hydroxylated α-cristobalite SiO₂(101) (single silanols, 4.9 OH/nm²), reaction O-Sn(iPr)(NMe2)2* + H2O → O-Sn(iPr)(NMe2)(OH)* + HNMe2 (co-reactant's ligand exchange; following O-H* + Sn(iPr)(NMe2)3 → O-Sn(iPr)(NMe2)2* + HNMe2; the grafted Sn is bonded to one O of the surface), A_cell = 1.63 nm² / HSE06-D3(BJ)//r²SCAN+rVV10 / lowest unoccupied eigenvalue of the final-state slab (E_vac = 0, any gas-phase product removed) -1.64 eV
(110) surface of germanium with every outermost atom terminated by a single hydrogen atom, etch step (*Ge)(*GeH)2Ge• + CH2F2(g) → (*Ge)(*GeH)2GeF + CH2F(g) (the dangling bond taking F from CH2F2), A_cell = 1.36 nm² / HSE06-D3(BJ)//r²SCAN+rVV10 (remark: its k-points omit Γ, so the gap may be too wide) / lowest unoccupied eigenvalue of the reacted slab, referenced to the vacuum level, with no gas-phase products present -2.88 eV